Simulation summary

According to r2SCAN meta-GGA, orthorhombic ZnSO4 in Pmn2_1 has a hole effective mass along the b axis of 4.4 m_e, a m_h* (∥ c) of 4.6 m_e and an effective mass of holes in the a direction of 7.7 m_e.
At the r2SCAN+rVV10 level, triclinic C26H32N6NiO8 in P-1 shows a hole effective mass along the b axis of 1.1 m_e, an effective mass of holes normal to the (100) plane of 14 m_e and a m_h at 12° to the (001) plane normal of 36 m_e.
At the r2SCAN+rVV10 level, monoclinic GdBiI6 in C2 shows a m_h at 16° to the (100) plane normal of 1.2 m_e, a hole effective mass at 16 degrees from the crystallographic c direction of 1.7 m_e and a hole effective mass along the b axis of 2.6 m_e.
At the r2SCAN meta-GGA level, Sm3BiO7 in Cmcm shows an effective mass of holes in the a direction of 0.88 m_e, a hole effective mass along the b axis of 3.3 m_e and a m_h* (∥ c) of 5.7 m_e.
According to r2SCAN+U+rVV10, monoclinic Ra2VCl6 in P2_1/c has a hole effective mass along the b axis of 3.5 m_e and an effective mass of holes in the a direction of 3.7 m_e.
According to r2SCAN meta-GGA, rhombohedral K2LaNb6Cl18 in R-3 has an in-plane (ab) hole effective mass of 19 m_e.
According to r2SCAN+rVV10, C16H36Ag2N4O5 in C2 has a hole effective mass along the b axis of 2.3 m_e.
According to r2SCAN meta-GGA, orthorhombic TlCdHfF7 in Cmcm has a hole effective mass along the b axis of 2.6 m_e, an effective mass of holes in the a direction of 8.3 m_e and a m_h* (∥ c) of 19 m_e.
At the r2SCAN+rVV10 level, monoclinic C2H9Cl2N5 in P2_1/c shows a m_h at 2° to the (001) plane normal of 12 m_e and a hole effective mass at 2° from the a axis of 42 m_e.
According to r2SCAN meta-GGA, hexagonal CaGa2As2 in P6_3/mmc has an in-plane (ab) hole effective mass of 0.39 m_e and a m_h* (∥ c) of 0.057 m_e.
According to r2SCAN+rVV10, monoclinic Ba5CaTe6 in C2/m has a hole effective mass along the b axis of 0.65 m_e, a hole effective mass at 13 degrees from the crystallographic c direction of 0.67 m_e and a m_h at 13° to the (100) plane normal of 0.68 m_e.
According to r2SCAN+rVV10, brannerite-type MgV2O6 has a hole effective mass at 6° from the a axis of 2.8 m_e, a hole effective mass along the b axis of 6.5 m_e and a m_h at 6° to the (001) plane normal of 30 m_e.
At the r2SCAN+U+rVV10 level, monoclinic In2TiCl5 in Cm shows a m_h at 19° to the (001) plane normal of 2.9 m_e, a hole effective mass along the b axis of 8.2 m_e and a hole effective mass at 19° from the a axis of 11 m_e.
At the r2SCAN meta-GGA level, triclinic Sr(PF6)F in P-1 shows an effective mass of holes in the a direction of 1.1 m_e.
At the r2SCAN meta-GGA level, monoclinic KZr(HPO4)(PO4) in P2/c shows a hole effective mass along the b axis of 4.2 m_e, a hole effective mass m_h* at 16° to the [10−1] axis of 14 m_e and a hole effective mass m_h* at 18° to the [101] axis of 35 m_e.
At the r2SCAN meta-GGA level, monoclinic NaTl3Cu4Te2O12 in C2/m shows a hole effective mass along the b axis of 8.2 m_e, a hole effective mass at 17 degrees from the crystallographic c direction of 24 m_e and a m_h at 17° to the (100) plane normal of 35 m_e.